With r2SCAN, we obtain for tetragonal Ag2Rh5 in I4/mmm (+3% strain applied along the [001] axis) a volume of 14.9 Å³ per atom.

With PET-OMAD-S (machine-learned potential), we obtain for rhombohedral AsGePZn in R3m an elastic constant C44 of 29.13 GPa, a Poisson's ratio (Hill average) of 0.275, a longitudinal speed of sound in a polycrystal of 4.859 km/s, a transverse speed of sound in a polycrystal of 2.707 km/s and an elastic Debye temperature of 324.5 K.

With HSE06, we obtain for monoclinic CdHgS3Zn in Cm a calculated band gap of 1.73 eV.

Calculations on tetragonal Al4YZn3 in P4/mmm with r²SCAN+SOC yield a formation energy of -0.27 eV per atom.

With PBEsol, we obtain for trigonal Ag2Al4CuPt in P3m1 a volume of 15.7 Å³ per atom.

With LDA, we obtain for tetragonal Cd3PbS4 in I-42m a volume of 25.9 Å³ per atom.

With r2SCAN, we obtain for rhombohedral F6HgMgNa2 in R3 a lattice constant a of 5.618 Å, a lattice constant c of 14.53 Å, a density of 4.827 g/cm³, a mean distance to the nearest neighbour of 2.072 Å, a shortest distance from Na to its first shell of neighbours of 2.220 Å and a longest distance from Na to its first shell of neighbours of 2.374 Å.

Calculations on CsAuCuTe2 in Cmme with mTASK yield a density of states within about 0.2 eV of the Fermi level of 0.431 states/eV per atom.